{"formula": "[Cr(C2H4O7P2)(H2O)4]⁻(aq)", "case": "octahedral, quartet, ligand bound by 2 phosphoryl O, protonated at alcohol O; ligand, in any protonation state: 1-hydroxyethane-1,1-diphosphonate", "xc": "B3LYP-D4/C-PCM with no outer waters", "d(O–H) of the most positively charged hydrogen [angstrom]": 0.972, "zero-point energy [kJ/mol]": 490.2, "chromium coordination number (CN)": 6}
{"formula": "aqueous [Ru(H2PO4)(H2O)5]²⁺", "case": "octahedral, doublet, ligand bound by 1 phosphoryl O, protonated at phosphoryl O ×2; ligand, in any protonation state: phosphate", "xc": "B3LYP-D4/C-PCM with no outer waters", "d(O–H) of the most positively charged hydrogen [angstrom]": 0.974, "zero-point energy [kJ/mol]": 442.1, "ruthenium coordination number (CN)": 6}
{"formula": "In(C2H7NO)(OH)(H2O)3²⁺ (aq)", "case": "distorted octahedral, singlet, ligand bound by 1 alcohol OH and 1 amine N, protonated at coordinated alcohol O; ligand, in any protonation state: ethanolamine", "xc": "B3LYP-D4/C-PCM with no outer waters", "d(O–H) of the most positively charged hydrogen [angstrom]": 0.973, "zero-point energy [kJ/mol]": 493.2, "indium coordination number (CN)": 6}
{"formula": "water-solvated [WO2F2(H2O)2] complex", "case": "distorted octahedral, singlet", "xc": "B3LYP-D4/C-PCM with no outer waters", "d(O–H) of the most positively charged hydrogen [angstrom]": 0.973, "zero-point energy [kJ/mol]": 157.2, "tungsten coordination number (CN)": 6}
{"formula": "[Ba(C6H5O7)(H2O)5]⁻(aq)", "case": "distorted dodecahedral, singlet, ligand bound by 1 alcohol OH and 2 carboxyl O, protonated at coordinated alcohol O; ligand, in any protonation state: citrate", "xc": "B3LYP-D4/C-PCM with no outer waters", "d(O–H) of the most positively charged hydrogen [angstrom]": 0.970, "zero-point energy [kJ/mol]": 612.4, "barium coordination number (CN)": 8}
{"formula": "Ga(CN)(H2O)5²⁺ (aq)", "case": "octahedral, singlet, ligand bound by 1 C; ligand, in any protonation state: cyanide", "xc": "B3LYP-D4/C-PCM with no outer waters", "d(O–H) of the most positively charged hydrogen [angstrom]": 0.974, "zero-point energy [kJ/mol]": 353.7, "gallium coordination number (CN)": 6}
{"formula": "PbCl(H2O)3⁺ (aq)", "case": "distorted seesaw, singlet", "xc": "B3LYP-D4/C-PCM with no outer waters", "d(O–H) of the most positively charged hydrogen [angstrom]": 0.972, "zero-point energy [kJ/mol]": 187.9, "lead coordination number (CN)": 4}
{"formula": "[MoO3(H3SiO4)]⁻(aq)", "case": "tetrahedral, singlet, ligand bound by 1 O, protonated at O ×3; ligand, in any protonation state: silicate", "xc": "B3LYP-D4/C-PCM with no outer waters", "d(O–H) of the most positively charged hydrogen [angstrom]": 0.969, "zero-point energy [kJ/mol]": 146.2, "molybdenum coordination number (CN)": 4}
{"formula": "[NbO(C3H2O4)(OH)2(H2O)]⁻(aq)", "case": "distorted octahedral, singlet, ligand bound by 2 carboxyl O; ligand, in any protonation state: malonate", "xc": "B3LYP-D4/C-PCM with no outer waters", "d(O–H) of the most positively charged hydrogen [angstrom]": 0.971, "zero-point energy [kJ/mol]": 280.5, "niobium coordination number (CN)": 6}
{"formula": "water-solvated [MoO2(C4H5O6)(OH)(H2O)] complex", "case": "distorted octahedral, singlet, ligand bound by 1 alcohol OH and 1 carboxyl O, protonated at alcohol O, carboxyl O and coordinated alcohol O; ligand, in any protonation state: L-tartrate", "xc": "B3LYP-D4/C-PCM with no outer waters", "d(O–H) of the most positively charged hydrogen [angstrom]": 0.971, "zero-point energy [kJ/mol]": 391.2, "molybdenum coordination number (CN)": 6}
{"formula": "MgCl(H2O)5⁺ (aq)", "case": "octahedral, singlet", "xc": "B3LYP-D4/C-PCM with no outer waters", "d(O–H) of the most positively charged hydrogen [angstrom]": 0.971, "zero-point energy [kJ/mol]": 319.7, "magnesium coordination number (CN)": 6}
{"formula": "aqueous [Pb(HO2)(H2O2)(OH)]", "case": "distorted trigonal pyramidal, singlet, ligand bound by 1 O and 1 OH, protonated at O ×2 and coordinated O; ligand, in any protonation state: peroxide", "xc": "B3LYP-D4/C-PCM with no outer waters", "d(O–H) of the most positively charged hydrogen [angstrom]": 0.976, "zero-point energy [kJ/mol]": 146.7, "lead coordination number (CN)": 3}